| Compound | Space group | Case | Functional | Remark | Result |
|---|---|---|---|---|---|
| reaction Si3H8* → SiH3SiH2* + SiH3* on Ni-terminated δ-Ni2Si(100) (axes b < a < c) precovered with 5.7 CO per nm² | - | 1.05 nm² of surface per periodic cell | optB88-vdW//rev-vdW-DF2 | not checked against measurements; the layer rearranges into a higher form than its reference, and a lower one may exist; it may split as it lands | ΔE_rxn (species adsorbed separately) -1.20 eV |
| clean (-111) face of m-HfO2 | - | reaction AlCl3 → AlCl2* + Cl* (dissociative adsorption), calculated in a cell of 1.31 square nanometers | RPBE//r2SCAN+rVV10 | r2SCAN+rVV10 missed its lab check on barriers; a higher saddle may lie on the way; the saddle covers only a later part of the step | activation energy from the adsorbed state 0.68 eV; energy of the activated complex with the isolated reactants taken as zero -1.36 eV |
| S_Si defect 3.3 Å beneath the Ni/Si-terminated (010) surface of NiSi | - | b < a < c setting | BEEF-vdW on rescaled rev-vdW-DF2 geometries | the same calculation in rev-vdW-DF2 missed its lab check on pure metals | energy to replace one silicon atom with sulfur, using gaseous H2S minus H2 as the source and solid silicon as the sink 1.11 eV; E_segr from a like site at 5.0 Å depth to this site (negative if exothermic) 0.03 eV |
| non-crystalline In–Ga–Zn oxide with [In]:[Ga]:[Zn] = 2:3:1 | - | O atom (bonded to 1 In, 1 Ga and 1 Zn; 3.23 Å from the defect) at interstitial H (charge -1; as H on metal; nearest metals Ga at 1.7 Å, In at 2.2 Å, Ga at 2.8 Å, Zn at 2.9 Å and In at 3.0 Å) | HSE06 on r2SCAN geometries | such values missed their lab check; a learned potential made the glass; usually not the lowest form at this charge; includes a lasting rearrangement of the glass; the sign means little, as η is near 1 | ¹⁷O quadrupolar coupling constant C_Q -5.26 MHz |
| tetragonal Al2Cu | I4/mcm, no. 140 | Mn_Cu-C_i pair, θ structure, 96-site cell, d = 3.99 Å, 1 host atom neighbouring both, C with 4 Al neighbours | RPBE on rescaled r2SCAN geometries | not checked against measurements; the functionals find different magnetic states; may not be converged with the k-mesh | Eb (positive if bound) 0.008 eV |
| monoclinic ZrO2 | P21/c | La on Zr's site, net spin 2 μB at charge +1 and 1 μB at charge 0 | r2SCAN | the same atoms are lower as another defect; one charge would lose its carrier to a band; the host itself traps this carrier about as well; this method missed its lab check | (+/0) charge transition level above the VBM -0.12 eV; (+/0) charge transition level below the CBM 4.27 eV |
| zircon-type ZrSiO4 | - | Y-for-Zr substitution (Y_Zr), charge 0, spin 1/2, about C1 symmetry, nucleus: Si with 4 O at 1.60 to 1.66 Å, 1.66 Å from the atom with the most spin | HSE06 | the defect's images may have set the spin's place | atomic spin population (Voronoi partitioning) -0.008 electrons; spin-up minus spin-down s occupation in the atom's PAW sphere -0.003 electrons; Np↑ − Np↓ in the atom's PAW sphere -0.007 electrons |
| the aqueous cleavage of the Si-N bond of Si(NHSiH3)2(NH2)-NHSiH3 (a cluster model of silicon nitride) by H3PO4 with H3O⁺ | - | 3 further explicit waters, etchant at 1 mol/L, its parts already together, associative path | PBE0-D3(BJ)/SMD//B3LYP-D4 | this method missed its lab check; ωB97M-V's Si-N barriers are far below those from measured etch rates | ΔG‡ at 25 °C (maximum rise in G from the reactants or any prior minimum) 44.4 kJ mol⁻¹; log10(k_Eyring/s⁻¹) per bond at 25 °C with 1 mol/L pre-associated etchant 5.0 |